DFT results

* gas-phase reaction Ge(NMe2)2 → GeH(NMe2) + MeN=CH2: ωB97M-V//PBE0-D3(BJ) (remark: not checked against measurements) enthalpy of activation at 298 K (one step) 156.7 kJ/mol, Gibbs activation energy of the one-step reaction at 298 K and 1 bar 155 kJ/mol, Gibbs activation energy of the one-step reaction at 500 K and 1 bar 154 kJ/mol, Gibbs activation energy of the one-step reaction at 700 K and 1 bar 153 kJ/mol
* gas-phase abstraction Ir(MeCp)(chd) + H → Ir(cyclo[CH2CHCHCHCHCH])(MeCp) + H2, chd: 1,3-cyclohexadiene: PW6B95-D3(BJ)//ωB97X-D3(BJ) (remark: the same calculation in ωB97M-V missed its lab check on activation energies) enthalpy of activation at 298 K (doublet pathway, from separated reactants) 5.9 kJ/mol